HSE06 predicts that Rh₆Pt (No. 12) (+1.6% strain applied along the [010] axis) has a density of states within about 0.2 eV of the Fermi level of 0.904 states/eV per atom, an energy relative to the unstrained cell of 3.612 meV/atom and a uniaxial stress, positive in tension of 5.311 GPa. r²SCAN predicts that Ti₂ZnGa₃ (No. 65) (-1.5% strain applied along the [100] axis) has a density of states within about 0.2 eV of the Fermi level of 0.401 states/eV per atom, an energy relative to the unstrained cell of 1.946 meV/atom and a uniaxial stress, positive in tension of -2.695 GPa.